Computed values

Within r2SCAN+rVV10 with HSE06 band edges, K on Ba's site in Ba2CaAl2As4 (C2/m) (in the growth that favours it most) is found to have a defect formation enthalpy with the Fermi energy at midgap of -0.06 eV.
A Lu-on-Sn antisite in pyrochlore lutetium stannate (growth conditions giving the lowest defect formation energy) was studied in r2SCAN with HSE06 band edges (remark: further charges may be stable), where its defect formation enthalpy with the Fermi energy at midgap equals 1.16 eV.
Interstitial S in PtS2 (R-3m) (in the growth that favours it most) was studied in r2SCAN+rVV10 with HSE06 band edges (remark: further charges may be stable), where its defect formation enthalpy with the Fermi energy at midgap equals 1.23 eV.
Within r2SCAN with HSE06 band edges, a Li interstitial in cubic LiAlGe (F$\bar{4}$3m, No. 216) (growth conditions giving the lowest defect formation energy) is found to have a defect formation enthalpy with the Fermi energy at midgap of 0.36 eV.
Interstitial H in monoclinic ZnTi(BO$_{3}$)$_{2}$ (P2$_{1}$/c, No. 14) (growth conditions giving the lowest defect formation energy) was studied in r2SCAN with HSE06 band edges (remark: further charges may be stable), where its defect formation enthalpy with the Fermi energy at midgap equals 0.00 eV.
Interstitial Cu in trigonal palladium thiophosphate (Pd$_{3}$P$_{2}$S$_{8}$) (P$\bar{3}$m1, No. 164) (growth conditions giving the lowest defect formation energy) was studied in r2SCAN+rVV10 with HSE06 band edges, where its defect formation enthalpy with the Fermi energy at midgap equals 0.90 eV.
Within r2SCAN with HSE06 band edges, a Mg vacancy in olivine-type Mg$_{2}$SiS$_{4}$ (Wyckoff 4c, x = 0.23, y = 0.25, z = 0.49, in the chemical potential limit that most favors the defect) (remark: further charges may be stable) is found to have a defect formation enthalpy with the Fermi energy at midgap of 0.67 eV.
Within r2SCAN with HSE06 band edges, N on S's site in NdSF (P4/nmm) (in the growth that favours it most) (remark: further charges may be stable) is found to have a defect formation enthalpy with the Fermi energy at midgap of 2.22 eV.
A F-for-O substitution in tetragonal LaZnPO (P4/nmm, No. 129) (growth conditions giving the lowest defect formation energy) was studied in r2SCAN with HSE06 band edges (remark: further charges may be stable), where its defect formation enthalpy with the Fermi energy at midgap equals -0.54 eV.
An O vacancy in β-plumbous oxide (growth conditions giving the lowest defect formation energy) was studied in r2SCAN+rVV10 with HSE06 band edges (remark: further charges may be stable), where its defect formation enthalpy with the Fermi energy at midgap equals 0.23 eV.
Interstitial Li in α-tin(II) oxide (P4/nmm, No. 129) (growth conditions giving the lowest defect formation energy) was studied in r2SCAN+rVV10 with HSE06 band edges, where its defect formation enthalpy with the Fermi energy at midgap equals 1.98 eV.
Within r2SCAN with HSE06 band edges, S on Se's site in CuAlSeS (I212121) (in the growth that favours it most) is found to have a defect formation enthalpy with the Fermi energy at midgap of 0.02 eV.